First-principles data

## Ti3Ru2Sn3 (P-62m), (10-10) surface, 12.6 Å film
DFT-PBEsol results
density of states within about 0.2 eV of the Fermi level: 0.658 states/eV per atom